Computed values

At the PBEsol level, HfGe2SiO8 (Pmmm) shows an energy of formation of -2.4 eV/atom.
According to PBE, westerveldite (FeAs) (at a pressure of 5 GPa) has a net moment of 0.0 μB/atom.
According to PBEsol, Bi$_{3}$As$_{5}$ (#160) (at a pressure of 2 GPa) (remark: doubtful) has a density of states within about 0.2 eV of the Fermi level of 0.080 states/eV per atom.
At the PBEsol level, MgGeN$_{2}$ (#156) (+2% (0001) biaxial strain) shows an energy relative to the unstrained cell of 8.721 meV/atom and a mean in-plane stress, positive in tension of 5.732 GPa.
At the PBEsol level, Ba$_{2}$TiPbO$_{6}$ (#38) (+1.2% (100) biaxial strain) shows a mean electron mass of 0.78 m_e.
At the RPBE level, InGaTe2 (P4/mmm) shows a density of states within about 0.2 eV of the Fermi level of 0.493 states/eV per atom and a mean Fermi velocity of 7.587 10⁵ m/s.
At the PET-OMat-S (machine-learned potential) level, TiMoAlC (#164) (at a pressure of 4 GPa) shows a volume of 13 Å³/atom.
At the MACE-MPA-0 (machine-learned potential) level, Ca$_{5}$ZnO$_{6}$ (#38) shows a volume of 16 Å³/atom.
According to PBE, Sr$_{2}$AsH (#123) (-1% (001) biaxial strain) has a strain normal to the (001) plane of 0.199 %.
According to PBE, TiWNa$_{2}$S$_{4}$ (#156) (at a pressure of 1 GPa) has a volume of 19 Å³/atom.
At the PBE+D3(BJ) level, HfTiI8 (P2) shows a volume of 38 Å³/atom.
According to PBE+D3(BJ), ordered Ga$_{0.75}$Al$_{0.25}$Sb (#8) (Cm-ordered, unlike-pair fraction 46%) has a volume of 29 Å³/atom.
According to HSE06@PBE, ZrSi$_{2}$N$_{4}$ (#9) has a theoretical band gap of 3.1 eV.
At the r²SCAN level, ordered Nb$_{0.5}$Ta$_{0.5}$Si (#123) shows an energy of formation of -0.1 eV/atom.
According to AM05, PbFCl-type BaFCl (uniaxially strained by -0.5% along [110]) has a mean electron mass of 0.55 m_e.
According to PBEsol, AuPdIn (#216) has a lowest optical phonon at the zone centre (negative if imaginary) of 115.2 cm⁻¹.
According to PBEsol, 2H-AgCoO$_{2}$ (+1.5% (0001) biaxial strain) has a lowest optical phonon at the zone centre (negative if imaginary) of 43.64 cm⁻¹.
At the PBEsol level, BaCaTi$_{2}$O$_{6}$ (#123) shows an energy of formation of -3.2 eV/atom.
According to LAK, ScAg$_{2}$Mg (#225) has a density of states within about 0.2 eV of the Fermi level of 0.599 states/eV per atom and a mean Fermi velocity of 5.626 10⁵ m/s.
According to PBE+D3(BJ), 1T-NiTe$_{2}$ (#164) has a resistivity times mean free path, ρλ (in the basal plane) of 12.22 10⁻¹⁶ Ω m² and a resistivity times mean free path, ρλ (along c) of 12.23 10⁻¹⁶ Ω m².
According to r²SCAN, ThZn$_{2}$ (#191) (shear strain of +3.6% between the [1$\bar{1}$00] and [11$\bar{2}$0] directions) has a mean distance to the nearest neighbour of 2.754 Å, a shortest distance from Th to its first shell of neighbours of 3.153 Å and a longest distance from Th to its first shell of neighbours of 3.650 Å.
At the HSE06@PBE level, In4SeS3 (Pm) shows a theoretical band gap of 1.3 eV.
According to r²SCAN, Al4ZrC4 (P-3m1) has a volume of 12 Å³/atom.
According to r²SCAN, BCT-ZnO (remark: doubtful: it includes the strain energy of another functional's geometry) has an energy of formation of -1.6 eV/atom. Measurements on ZnO (P63mc) find a formation enthalpy of -348 kJ/mol (298 K).